When the etch step (*N)3SiF + CHF3(g) → (*N)2SiF2 + *N(CHF2) (CHF3 breaking the Si-N back bond) on amorphous Si3N4 with 4.3 F and 4.3 NH per nm² (at the Si that starts bonded to F at 1.58, N at 1.73, N at 1.77 and N at 1.80 Å, whose 1.73 Å bond breaks, 1.16 nm² cell) is calculated with r2SCAN+rVV10 (remark: one patch of a glass that a learned potential made; one site of one small amorphous model; the surface is metastable, as it has a lower form), the Hirshfeld charge of the reacting Si atom (at the transition state) is 0.48 e, the Hirshfeld charge of the reacting C atom (at the transition state) is 0.34 e and the Hirshfeld charge of the reacting F atom (at the transition state) is -0.20 e. We ran r2SCAN+rVV10 on the etch step (*CH2)SiF2(CH3) + HF(g) → *CH3 + SiF3(CH3)(g) (HF breaking the last Si-C back bond) on (101)-oriented α-cristobalite SiO2 with 4.9 single surface silanol groups per square nanometer (supercell cross-section 1.63 nm²) and found that its Hirshfeld charge of the reacting Si atom (at the transition state) is 0.52 e, its Hirshfeld charge of the reacting F atom (at the transition state) is -0.16 e, its Hirshfeld charge of the reacting H atom (at the transition state) is 0.10 e, its highest occupied level of the slab (after the step, with any gaseous product gone, relative to vacuum) is -7.99 eV and its lowest unoccupied level of the slab (after the step, with any gaseous product gone, relative to vacuum) is -1.36 eV.